Calculated properties

1. CH3CHCH2 adsorbed on Si-terminated IrSi(011) (axes b < a < c) precovered with 15.3 Si per nm², 1.57 nm² cell: rev-vdW-DF2 (remark: the surface itself rearranges; the layer is metastable) nearest-neighbour C_ads–Si_surf distance 1.90 Å, internal C-H bond length of the adsorbate 1.10 Å, longest C–C bond in the adsorbed species 1.55 Å
2. decomposition of adsorbed CCHCC(O)CH2CH2CC to adsorbed CH2C(O)CCHC and adsorbed CH2CC on the Ir(100) surface: optB88-vdW//rev-vdW-DF2 (remark: the same calculation in rev-vdW-DF2 missed its lab check) transition-state energy relative to the adsorbed reactant 1.28 eV
3. fluorinated monoclinic HfO2(-111) with a surface F density of 18.3 × 10¹⁴ cm⁻², C atom (bonded to 3 H and N; C-N 1.46 Å; one of 2 alike) of intact adsorbed Hf(NEtMe)4, adsorbed at a surface density of 0.76 × 10¹⁴ per cm²: r2SCAN on r2SCAN+rVV10 geometries (remark: the surface is metastable, as it has a lower form; a bond of the surface opens) ground-state partial charge on C from Bader analysis 0.36 e, final-state Bader charge of C, including the core-hole charge -0.76 e, adsorbate's uptake of Bader electrons in response to core ionisation (overstates the charge transfer) 0.05
4. reaction 5 Ni(dmap)2(g) + 13 Al(C2H5)3(g) → Ni5Al3(s) + 10 Al(C2H5)2(dmap)(g) + 19/2 C2H4(g) + 19/2 C2H6(g), dmap: 1-dimethylamino-2-propoxide: r2SCAN+rVV10//rev-vdW-DF2 (remark: this method missed its lab check, putting depositions too far uphill) ΔE_elec of reaction -23.71 eV, ΔG_rxn (200 °C, each gas at 1 bar) -29.53 eV, ΔG_rxn (300 °C, each gas at 1 bar) -30.69 eV, ΔG_rxn (400 °C, each gas at 1 bar) -31.81 eV
5. cubic ordered In0.25Al0.75P (P-43m), B dopant on a P site, ordered alloy: DD-RSH-CAM trap level Et − Ev (1+/0) 0.17 eV, trap depth Ec − Et (1+/0) 2.38 eV, trap level Et − Ev (0/1−) 0.72 eV, trap depth Ec − Et (0/1−) 1.83 eV, trap level Et − Ev (1−/2−) 1.28 eV, trap depth Ec − Et (1−/2−) 1.26 eV
6. alpha-diarsenic triselenide, Ar interstitial, Δμi = 0 for all elements, relative to the elemental phases: HSE (remark: a lower state may be missing; the guest may have taken a host atom's site; not checked against measurements) ΔEf(q = +2) with the Fermi energy at the VBM 1.34 eV
7. Rh(CH2CHCH2)3 adsorbed on Rh(111) precovered with 10.2 O per nm², 1.57 nm² cell: rev-vdW-DF2 (remark: an adsorbed state may be short-lived) ΔΦ_ads -1.99 eV
8. Si_Zn-doped MgZnO2 (Pmc2_1, 3.12% of Zn sites, 6.6×10^20 cm^-3), ordered-alloy model without spin-orbit coupling, periodic arrangement of neutral dopant atoms, undoped bulk r2SCAN cell dimensions: LAK on r2SCAN geometries (remark: not checked against measurements) Fermi level relative to the conduction band minimum 1.086 eV
9. 4H-carborundum, Be–Mg complex (Be_Si–Mg_Si), 4H polytype, charge -1, spin 1/2, on the hexagonal site of Si and the hexagonal site of Si, about C1 symmetry, nucleus: C with 3 Si at 1.85 to 1.87 Å and 1 Mg at 2.17 Å, with the most spin: r2SCAN on HSE06 geometries (remark: may be spin-contaminated) N↑ − N↓ in the atom's Voronoi cell 0.478 electrons
10. amorphous InGaZnO_x (In/Ga/Zn molar ratio 4/1/1), In atom (neighbours O at 2.14, 2.16, 2.16, 2.21, 2.34 and 2.39 Å; nearest metal Zn at 3.07 Å; 2.65 Å from the defect) at interstitial H (charge +1; as a hydroxyl; nearest metals In at 2.5 Å, In at 2.6 Å, In at 2.6 Å, In at 2.7 Å and Ga at 2.8 Å): r2SCAN ΔSCF (remark: not checked against measurements; a learned potential made the glass; without the cell's charged background, about 0.2 eV higher per unit of positive charge) XPS chemical shift ΔEb of the In 3d level relative to its mean in the defect-free film 0.50 eV
11. HfZrO4 (Pc), N on O's site next to Si on Hf's site, polar orthorhombic phase, Hf and Zr in alternate (001) planes, charge -1, at a 4-fold site of O, C1 symmetry, local vibrational mode: the 2nd highest of 3: RPBE at r2SCAN's lattice (remark: its lab check passed, but had no case like this) harmonic frequency ω 881 1/cm
12. a-SiO2 with OH:Si = 1:6 (Si36O75H6 cell), reaction Si-OH + CH3OH → Si-OCH3 + H2O of one molecule with one Si-OH bond, one 1.61 Å bond chosen for a low-energy saddle point, first coordination shell 4 O around the attacked Si and 1 H + 1 Si around the leaving O, whose bond angle is 121°: r2SCAN+rVV10 (remark: barely checked against measurements; the glass is a bond-switching model; probably about 0.2 eV too low, to judge by coupled cluster on molecules; the highest of 2 saddles; includes a lasting rearrangement of the glass) energy of the activated complex relative to the free gas and the bare glass 0.60 eV
13. (001)-(2×1) surface of Ge, clean away from the reaction site, reaction Si2H5* → SiH2* + SiH3* (decomposition of an adsorbed fragment; the group's SiH3 moves to a surface Ge atom that is three or more bonds from its site, and its Si atom bonds to a surface Ge atom that is two bonds from its site) at the two atoms of one dimer (Ge-Si2H5 and Ge-H), 2.56 nm² slab cell: HSE06-D3(BJ)//r2SCAN+rVV10 (remark: not checked against measurements; a state with two lone dangling bonds may have a lower, spin-polarized form; other bonds change too; the reference surface relaxed to a lower form) reaction energy 0.33 eV
14. β-Si3N4(0001) termination carrying 6.0 NH2 + 6.0 NH per nm², Si atom (in C4H12N2Si; bonded to 2 N, and to N of the surface) of the adsorbed product of the step N-SiH(NMe2)2* + H → N-Si(NMe2)2* + H2 (earlier: SiH(NMe2)3 binds at N-H and loses NMe2 as HNMe2), adsorbed at a surface density of 0.67 × 10¹⁴ per cm²: r2SCAN on r2SCAN+rVV10 geometries (remark: the product may have lower forms) ground-state partial charge on Si from Bader analysis 2.29 e, final-state Bader charge of Si, including the core-hole charge 2.20 e, local spin magnetic moment on Si in the ground state 0.24 μ_B, spin magnetic moment localised on the silicon site with the core-level vacancy present 0.20 μ_B, adsorbate's uptake of Bader electrons in response to core ionisation (overstates the charge transfer) 0.45
15. adsorbate-free Y2O3(111) in the bixbyite structure, O atom (bonded to H and C, and to Y of the surface) of intact adsorbed HCOOH, adsorbed at a surface density of 0.52 × 10¹⁴ per cm²: HSE06 ΔSCF on r2SCAN+rVV10 geometries (remark: not checked against measurements; at best metastable, as a reacted form is lower) O 1s core-electron binding energy shift (ΔCEBE) relative to the O with bonded neighbours H and C in HCOOH vapour -3.31 eV
16. amorphous InGaZnO4 with a low mass density of 5.24 g cm⁻³, Ga atom (bonded to 4 O; 3.46 Å from the defect) at an O vacancy with one H 3.9 Å away (charge -1; as H on metal; the missing O was bonded to 2 In and 1 Ga; the metals nearest to the vacant site are In at 1.6 Å, In at 2.0 Å, In at 2.9 Å, In at 3.5 Å and Ga at 3.5 Å): r²SCAN (remark: such values missed their lab check; a learned potential made the glass; metals trap two of the electrons, and in HSE06 such forms are almost never as stable as charge +1) NQCC C_Q for Ga-71 16.1 MHz, ηQ 0.61
17. monoclinic zirconium(IV) oxide, Nb–Sc complex (Nb_Zr–Sc_Zr), charge -1, spin 1/2, about C1 symmetry, nucleus: O with 1 Nb at 2.13 Å and 3 Zr at 2.16 to 2.28 Å, 2.13 Å from the atom with the most spin: r2SCAN on HSE06 geometries N↑ − N↓ in the atom's Voronoi cell 0.021 electrons
18. bare β-Ga2O3(010), surface O atom (bonded to 2 Ga, and to Al of the adsorbate; 0.4 Å above the adsorbate-free surface's top heavy atom) beside reacted AlMe3 (split into C2H6Al (on Ga and O) and CH3 (on Ga)), coverage 0.73 per nm²: PBEsol ΔSCF on r2SCAN+rVV10 geometries (remark: its lab check passed, but had no case like this; the surface is metastable, as it has a lower form; other products may be lower) O 1s BE (vs. E_vac of the adsorbate-free surface, one-point calibration to experiment) 537.78 eV, XPS chemical shift of O 1s from the substrate component 1.36 eV
19. aqueous-phase In–O bond scission by HF + H3O⁺ in the In2O3 model cluster In(OH)2(H2O)-OIn(OH)2(H2O), microsolvated by 3 additional H2O, c(preassociated etchant) = 1 mol/L, entering ligand first adds to the metal center: ωB97M-V/SMD//B3LYP-D4 (remark: this method missed its lab check; a structure keeps a stray imaginary mode; includes the metal's uptake of water; the metal may hold too few waters; forms with a further bridge, which can be much lower, were left out) G(first intermediate) − G(separated reactants) at 25 °C (intermediate with the bond intact and a new non-water group on the metal) -153.9 kJ/mol
20. wet chemical oxidation of the In-Sb bond in InSb (cluster model InCl2(H2O)-SbH2) by aqueous Br2, 3 more waters included explicitly, 1 mol dm⁻³ etchant, oxidation proceeds stepwise: r2SCAN-D4/SMD//B3LYP-D4 (remark: this method missed its lab check; no saddle was found, so a constrained structure stands in for it; in ωB97M-V/SMD it lies below a neighboring minimum, so is no barrier from that side; includes the metal's uptake of water; the metal may hold too few waters) Gibbs free energy of the 1st TS referenced to reactants at infinite separation, Sb–Br forming and Br–Br cleaving, T = 25 °C 21.6 kJ/mol
21. the reaction cyclo[CH(O)CHCHCHCHCH]* → C6H6* + O* on W(110): rev-vdW-DF2 (remark: not checked against measurements) energy change of the surface reaction, each species adsorbed on its own -1.84 eV
22. bare Cu(111), band of the Mo-O stretch of O bonded to Mo (one mode per cell) at the reacting site after the step MoOCl4 → MoOCl3* + Cl*, 0.9 nm² cell: GGA-PBEsol (remark: the product may have lower forms) mean bond distance of the stretching bonds 1.670 Å
23. amorphous In-Ga-Zn oxide (In:Ga:Zn = 3:2:1), O atom (neighbours In at 2.11 Å (which has 6 O), In at 2.16 Å (6 O), Zn at 2.27 Å (5 O), In at 2.32 Å (6 O)), defect-free, quenched sample 3: r2SCAN ΔSCF (remark: not checked against measurements; a learned potential made the glass) XPS chemical shift ΔEb of the O 1s level relative to its mean in the defect-free film -0.50 eV
24. hexagonal germanium(IV) oxide, Y–vacancy complex (Y_Ge–v_O), energetically preferred configuration in each charge state: HSE (remark: not checked against measurements) relaxation volume at charge +1, Fermi level at the top of the valence band 4.1 Å^3, relaxation volume ΔV_rel of the +1 charge state, Fermi energy at the conduction band edge 13.1 Å^3, slope of defect formation energy vs. (001) biaxial tensile strain, charge state +1, Fermi level at VBM -13 meV/%, lowest slope of formation energy vs. tensile strain among defect orientations, uniaxial stress along [100], charge +1, Fermi level at the valence band maximum -10 meV/%, max ∂E_form/∂ε for [100] uniaxial stress, tension positive, maximum taken over orientations, charge state q = +1, εF = VBM 1 meV/%
25. adatom of boron on the NiSi2(111) surface terminated by silicon atoms, 2.0 B atoms per nm², energetically preferred site: rev-vdW-DF2 maximum displacement of the host atoms 0.44 Å, energy cost of distorting the host lattice 1.18 eV
26. rock-salt PbSe (Fm-3m), Au on Pb's site, with the pure elements as reservoirs: rev-vdW-DF2 with HSE06 band edges (remark: not checked against measurements) formation energy for EF in the middle of the band gap 1.72 eV, equilibrium charge state for a mid-gap Fermi level -1 e
27. amorphous InGaZnO_x (In/Ga/Zn molar ratio 1/4/1), Zn atom (bonded to 3 O and 1 H; to 4 O without the defect; 1.84 Å from the defect) at an O vacancy holding one H (charge +1; as H on metal; the missing O was bonded to 1 In, 1 Ga and 1 Zn; nearest metals Ga at 2.1 Å, Zn at 2.1 Å, In at 2.7 Å, Ga at 2.7 Å and Zn at 3.1 Å): LAK on r2SCAN geometries (remark: such values missed their lab check; a learned potential made the glass) ⁶⁷Zn quadrupolar coupling constant C_Q 27.5 MHz
28. orthorhombic titanium disilicide (TiSi2) (Fddd), freestanding nanowire (growth direction [100], diameter 2.03 nm), a shortest and c longest, Ti37Si74 per period, 111 atoms in total: r²SCAN mean change in bond length after relaxation, relative to the as-cut structure -0.6 %, maximum transverse internuclear separation d_max in the wire 20.1 Å
29. antiferrodistortive strontium titanium trioxide, Co dopant on a Ti site, charge +1, spin 1, about C1 symmetry, nucleus: O with 1 Co at 1.86 Å, 1 Ti at 2.11 Å and 3 Sr at 2.65 to 2.75 Å, 1.86 Å from the atom with the most spin: DD-PBE0 on HSE06 geometries (remark: a lower, rearranged state exists; some of the distortion may be the host's own) ¹⁷O Fermi contact term -2.71 MHz, anisotropic ¹⁷O hyperfine coupling constant b (A∥ = a + 2b) 7.69 MHz, ¹⁷O CQ -9.87 MHz, N↑ − N↓ in the atom's Voronoi cell -0.075 electrons
30. CH3NC(CH)N* → CH3NCCH* + N* step on the (101) face of Al/Cu-terminated θ-CuAl2: r2SCAN+rVV10//rev-vdW-DF2 (remark: the same calculation in rev-vdW-DF2 missed its lab check; the surface itself rearranges) transition-state energy relative to the adsorbed reactant 1.20 eV
31. reaction between adsorbed Mo(acac)2 and one oxygen adatom on Mo(111) yielding surface-bound Mo(CH3C(O)CHC(CH2)O)(acac) and OH species, acac: acetylacetonate: rev-vdW-DF2 (remark: this method puts whole depositions too far uphill) energy change of the surface reaction, each species adsorbed on its own 0.30 eV
32. bare zinc-blende ZnS(110), Si atom (in Cl3Si; bonded to 3 Cl, and to S of the surface) of reacted SiCl4 (split into Cl3Si (on S and Zn) and Cl (on Zn)), coverage 0.82 per nm²: r2SCAN ΔSCF on r2SCAN+rVV10 geometries (remark: its lab check passed, but had no case like this; other products may be lower) Si 2p3/2 BE (vs. E_vac of the adsorbate-free surface, one-point calibration to experiment) 108.07 eV